Calculated properties

rhombohedral IrCo2Al4 (0001) surface in No. 166, d_slab = 19.4 Å
functional: r2SCAN+rVV10
work function: 4.65 eV

orthorhombic La2RhPdGe4 (110) surface in No. 38, d_slab = 7.7 Å
functional: optB88-vdW
work function: 3.75 eV

monoclinic Y4Co4Ga (010) surface in No. 12, d_slab = 4.0 Å
functional: DFT-PBEsol
work function: 3.13 eV

monoclinic TaNi2Te3 in No. 11, 2D slab, 2-layer-thick film
functional: r2SCAN+rVV10
work function: 4.69 eV

Hf6CuAs2 in P-62m, (10-10) surface, 19.0 Å film
functional: r2SCAN+SOC
work function: 3.88 eV

tetragonal SrCa2Au3 (101) surface in No. 123, d_slab = 10.3 Å
functional: DFT-r2SCAN
work function: 2.99 eV

tetragonal Hf4PdCu (110) surface in No. 123, d_slab = 11.2 Å
functional: DFT-HSE06
work function: 3.79 eV

tetragonal MnBiO4 (110) surface in No. 141, d_slab = 10.2 Å
functional: DFT-r2SCAN
work function: 5.96 eV

tetragonal Sc2Cu2In (101) surface in No. 127, d_slab = 12.3 Å
functional: DFT-HSE06
work function: 3.33 eV

orthorhombic TaNb2 (010) surface in No. 65, d_slab = 13.9 Å
functional: r2SCAN+SOC
work function: 4.70 eV

rhombohedral BaRh2Zn (11-20) surface in No. 160, d_slab = 10.9 Å
functional: r2SCAN+SOC
work function: 3.20 eV

orthorhombic Ni3AsS (010) surface in No. 26, d_slab = 12.9 Å
functional: MS-PBEl
work function: 4.67 eV

Ti6WAl5 in Cmmm, (010) surface, 12.3 Å film
functional: vdW-DF2
work function: 4.53 eV

monoclinic Au3Cu2 (001) surface in No. 12, d_slab = 8.9 Å
functional: DFT-r2SCAN
remark: doubtful: the k-mesh, or the interpolation on it, may be too coarse
work function: 4.86 eV

monoclinic MnAu2Ag6 (001) surface in No. 12, d_slab = 18.1 Å
functional: EV93
work function: 3.66 eV

orthorhombic SrCd2 (110) surface in No. 74, d_slab = 4.3 Å
functional: DFT-HSE06
work function: 2.88 eV